## intermetallic TiFePd2 (I4/mmm, no. 139)
r2SCAN-L results
calculated electronic band gap: 0.00 eV

## indium gallium aluminum arsenide (In3Ga4AlAs8) (Pm, no. 6), +2% biaxial strain in the (010) plane
HSE06 results
calculated electronic band gap: 0.41 eV

## iridium bismuth oxide (Ir2Bi5O12) (C2/m, no. 12)
r2SCAN results
calculated electronic band gap: 0.00 eV

## scandium zirconium arsenide (Sc2ZrAs3) (I4/mmm, no. 139)
PBEsol results
calculated electronic band gap: 0.00 eV